DFT results

HSE06 ΔSCF on r2SCAN+rVV10 geometries gives a surface Si atom (bonded to 3 Si, and to N of the adsorbate; 0.2 Å below the adsorbate-free surface's top heavy atom) beside reacted SiH2(NEt2)2 (split into C4H12NSi (on Si) and C4H10N (on Si)) on bare Si(100) p(2×2) surface with tilted dimers (coverage 0.42 × 10¹⁴ cm⁻²) (remark: its lab check passed, but had no case like this; other products may be lower) a core-level Si 2p3/2 binding energy (from the vacuum level of the adsorbate-free surface, calibrated to one measured line) of 104.61 eV and a core-level Si 2p3/2 binding-energy shift (relative to the substrate's own line) of 0.31 eV.